DFT results

compound & case & method & HOMO energy [eV] & LUMO energy (may be a diffuse state) [eV] & continuum solvation energy [kJ/mol] & dipole moment [D] \\
\hline
aqueous [Fe(C5H7O2)(OH)(H2O)2] & distorted trigonal bipyramidal, quintet, ligand bound by 2 carbonyl O; ligand, in any protonation state: acetylacetonate & ωB97M-V/SMD//B3LYP-D4 with no outer waters & -8.032 & 0.632 & -132.0 & 8.39 \\